Simulation summary

formula & case & theory & remark & result \\
\hline
the gas-phase reaction ZnCl(NEt2) → ZnCl(NHEt) + C2H4 & - & transition-state theory on CCSD(T)//PBE0-D3(BJ) & not checked against measurements & log10(k∞/s⁻¹) at 200 °C -16.9; log10(k∞/s⁻¹) at 300 °C -11.5; log10(k∞/s⁻¹) at 400 °C -7.8 \\
a-InGaZnO$_4$ at a low density of 4.75 g/cm³ & O atom (bonded to 2 Ga and 1 Zn at 1.81 to 2.00 Å), defect-free, melt-quenched sample 8 & LAK on r2SCAN geometries & such values missed their lab check; a learned potential made the glass & C_Q(¹⁷O) 4.68 MHz \\